Calculated properties

| formula | case | functional | adsorption energy of NH3 in the random phase approximation [eV] |
|---|---|---|---|
| CaCu5-type LaNi5 | (11-21) slab, sites: 1 | RPA, on RPBE's structures | -0.96 |